Calculated properties

a single Ti-for-Ni substitution 4.2 Å under the mixed Al–Ni termination of NiAl(110) was studied in rev-vdW-DF2 (remark: this method missed its lab check on pure metals), where its substitution energy (Ti taken from solid Ti, Ni returned to ferromagnetic solid Ni) equals 1.62 eV.
Within ωB97M-V//ωB97X-D3(BJ), the gas-phase fragmentation reaction [Sc(OH)₃]⁺ → [OH]⁺ + Sc(OH)₂ (remark: not checked against measurements) is found to have a dissociation energy at 0 K of 8.31 eV.